ordered Ba0.8Sr0.2 in I4/m
functional: PET-MAD-S 1.6 (machine-learned potential)
min. optical phonon freq. at Γ (imag. as negative): 40.60 cm-1